Calculated properties

Mn2Ni9In [P4/mmm] / r²SCAN / average QTAIM atomic volume of Mn: 10.1 Å³ / average QTAIM atomic volume of Ni: 11.8 Å³ / average QTAIM atomic volume of In: 13.9 Å³
LaCu3P2 [C2/m] / r²SCAN / average QTAIM atomic volume of La: 21.2 Å³ / average QTAIM atomic volume of Cu: 12.4 Å³ / average QTAIM atomic volume of P: 20.1 Å³
ordered SrSe0.75S0.25 [P2/c] / r2SCAN+rVV10 / average QTAIM atomic volume of Sr: 19.3 Å³ / average QTAIM atomic volume of Se: 40.7 Å³ / average QTAIM atomic volume of S: 37.2 Å³
SmZn2 [Imma] / r²SCAN / average QTAIM atomic volume of Sm: 20.4 Å³ / average QTAIM atomic volume of Zn: 20.6 Å³
CoAl3 [Pnma] / r²SCAN / average QTAIM atomic volume of Co: 31.7 Å³ / average QTAIM atomic volume of Al: 8.1 Å³
Sr2Au6In [P-3m1] / r²SCAN / average QTAIM atomic volume of Sr: 18.2 Å³ / average QTAIM atomic volume of Au: 24.9 Å³ / average QTAIM atomic volume of In: 19.3 Å³
Zr6GaSb2 [P-62m] / r²SCAN / average QTAIM atomic volume of Zr: 18.5 Å³ / average QTAIM atomic volume of Ga: 23.7 Å³ / average QTAIM atomic volume of Sb: 31.7 Å³
dicobalt nitride [Pbcn] / r²SCAN / average QTAIM atomic volume of Co: 9.7 Å³ / average QTAIM atomic volume of N: 8.0 Å³
C6H12N6O9Pb [P-1] / r2SCAN+rVV10 / average QTAIM atomic volume of Pb: 21.1 Å³ / average QTAIM atomic volume of C: 6.3 Å³ / average QTAIM atomic volume of O: 15.4 Å³ / average QTAIM atomic volume of N: 11.9 Å³ / average QTAIM atomic volume of H: 4.4 Å³
La5Bi2Sb2 [Cmce] / r2SCAN+rVV10 / average QTAIM atomic volume of La: 26.2 Å³ / average QTAIM atomic volume of Bi: 47.1 Å³ / average QTAIM atomic volume of Sb: 39.5 Å³
PdTe2Se [P-1] / r2SCAN+rVV10 / average QTAIM atomic volume of Pd: 18.4 Å³ / average QTAIM atomic volume of Te: 30.4 Å³ / average QTAIM atomic volume of Se: 30.4 Å³
Sc3Al [Immm] / r²SCAN / average QTAIM atomic volume of Sc: 15.9 Å³ / average QTAIM atomic volume of Al: 34.9 Å³
Fe2Pt [Pnma] / r²SCAN / average QTAIM atomic volume of Fe: 10.8 Å³ / average QTAIM atomic volume of Pt: 18.5 Å³
RbIr(PO4)2 [R-3] / r²SCAN / average QTAIM atomic volume of Rb: 28.0 Å³ / average QTAIM atomic volume of Ir: 11.0 Å³ / average QTAIM atomic volume of P: 2.9 Å³ / average QTAIM atomic volume of O: 15.4 Å³
O3-nickel(IV) oxide / r2SCAN+U+rVV10 / average QTAIM atomic volume of Ni: 6.7 Å³ / average QTAIM atomic volume of O: 12.6 Å³
Li2PtAl2 [R-3m] / r²SCAN / average QTAIM atomic volume of Li: 3.4 Å³ / average QTAIM atomic volume of Pt: 40.0 Å³ / average QTAIM atomic volume of Al: 12.4 Å³
Y3Ni2Ga7 [Cmmm] / r²SCAN / average QTAIM atomic volume of Y: 15.8 Å³ / average QTAIM atomic volume of Ni: 16.6 Å³ / average QTAIM atomic volume of Ga: 19.8 Å³
CuAu4Si [P4/mmm] / r²SCAN / average QTAIM atomic volume of Cu: 11.0 Å³ / average QTAIM atomic volume of Au: 21.0 Å³ / average QTAIM atomic volume of Si: 10.8 Å³
ScZrCoRu [P4mm] / r²SCAN / average QTAIM atomic volume of Sc: 10.6 Å³ / average QTAIM atomic volume of Zr: 13.5 Å³ / average QTAIM atomic volume of Co: 19.4 Å³ / average QTAIM atomic volume of Ru: 22.6 Å³
La2GeTaN5 [Cmc2_1] / r²SCAN / average QTAIM atomic volume of La: 17.9 Å³ / average QTAIM atomic volume of Ge: 9.0 Å³ / average QTAIM atomic volume of Ta: 10.4 Å³ / average QTAIM atomic volume of N: 13.9 Å³
Ag4AuF [P4/mmm] / r²SCAN / average QTAIM atomic volume of Ag: 16.4 Å³ / average QTAIM atomic volume of Au: 19.0 Å³ / average QTAIM atomic volume of F: 11.1 Å³
Pd4B [I41/amd] / r²SCAN / average QTAIM atomic volume of Pd: 15.7 Å³ / average QTAIM atomic volume of B: 6.0 Å³
LaFe2Ga2B [P4/mmm] / r²SCAN / average QTAIM atomic volume of La: 21.4 Å³ / average QTAIM atomic volume of Fe: 12.8 Å³ / average QTAIM atomic volume of Ga: 18.3 Å³ / average QTAIM atomic volume of B: 11.1 Å³
TiNb3 [P4/mmm] / r²SCAN / average QTAIM atomic volume of Ti: 12.3 Å³ / average QTAIM atomic volume of Nb: 19.6 Å³